RPBE gives CeO₂ in Fm3̄m, #225 (fluorite phase, (001)[110] shear deformation with the remaining strain components free to relax) (remark: past the first instability in r2SCAN) a true shear stress τ at γ = 24.5% of 6.60 GPa and a true shear stress τ at γ = 28% of 6.38 GPa. r2SCAN+rVV10 gives an O atom (bonded to 3 Mo of the surface) of the adsorbed product of the step OMe* → O* + CH3* (earlier: OMe is adsorbed alone) on clean Mo(110) (at a coverage of 0.89/nm²) (remark: the product may have lower forms) a distance from O to the nearest surface Mo atom of 2.03 Å, a longest adsorbate–surface O–Mo bond of 2.08 Å and a height relative to the topmost heavy atom of the surface before adsorption of 1.2 Å. rev-vdW-DF2 predicts that the band of the antisymmetric C-H stretch of CH3 bonded to Si (6 modes per cell) at the reacting site after the step O-H* + SiMe3(NMe2) → O-SiMe3* + HNMe2 on amorphous Al₂O₃ surface model (OH coverage = 7.2 nm⁻²) (slab model with a cell area of 1.1 nm²) (remark: such values missed their lab check in r2SCAN+rVV10; one small patch, and a learned potential made the glass; the product may have lower forms) has a harmonic vibrational frequency (intensity-weighted average) of 3004 cm⁻¹. r2SCAN gives the V_Ni–H complex in Ni₂Si in Pnma, #62 (energetically preferred Ni site, 2 Ni and 1 Si in the coordination shell of H) a net Bader charge of hydrogen of -0.17 e and a hydrogen atomic volume V from Bader partitioning of 3.7 Å³. PBEsol on r2SCAN geometries predicts that Rh on Ta's site in amorphous Ni50Ta50 (mean over sites) (remark: not checked against measurements; a learned potential made the glass; only 2 sites gave a value) has a substitutional formation energy referenced to bulk Rh and bulk Ta of -0.87 eV. transition-state theory on ωB97M-V//PBE0-D3(BJ) gives the gas-phase reaction RuF6 + NH3 → RuF5(NH2) + HF (remark: not checked against measurements; the functionals disagree widely; spin-contaminated; the reactants first form a complex; the barrier from the reactants' complex may be much higher; at the collision or kT/h limit) a log10 k_eff (s⁻¹) per molecule at 100 Pa co-reactant pressure and 200 °C of 7.0 and a log10 k_eff (s⁻¹) per molecule at 100 Pa co-reactant pressure and 300 °C of 6.9. harmonic transition-state theory on rev-vdW-DF2 predicts that the CH₃C(C)C(CH₂)CH₃_ads → CH₃C(C)C(CH)CH₃_ads + H_ads step on the Ru/Si-terminated surface of CsCl-type RuSi(110) (remark: this method missed its lab check on barriers) has a decadic logarithm of the forward rate coefficient in s⁻¹ at 200 °C of 7.1, a decadic logarithm of the forward rate coefficient in s⁻¹ at 300 °C of 8.2, a decadic logarithm of the forward rate coefficient in s⁻¹ at 400 °C of 9.0 and a common logarithm of the rate constant of the back reaction in s⁻¹ per site, at 300 °C and unit coverages of 9.4. PBE0-D3(BJ) gives gaseous AlF2 a permanent electric dipole moment of 1.82 D, an orbital energy of the HOMO of -7.08 eV, a calculated HOMO/LUMO gap, ΔEH-L of 3.69 eV, a ZPE correction to the electronic energy of 11.2 kJ mol⁻¹, a S°(298 K) of 266 J/(mol K) and a harmonic wavenumber of the strongest infrared band of 897 cm⁻¹.